DFT results

crystal; symmetry; system; functional; result
W3GeSi5; Fmm2, no. 42; neutral Si vacancy (VSi) (next to 1 Ge, 4 Si and 5 W), 27 atoms/cell; r2SCAN meta-GGA; density of states within about 0.4 eV of the Fermi energy 0.323 states/eV per atom
Pd4CoFe; Cm, no. 8; -; GGA-PBEsol; "largest local magnetic moment (spin contribution) 3.047 Bohr magnetons; formation energy referenced to the Cm phases of FeCo5 and FePd5 15.17 meV per atom"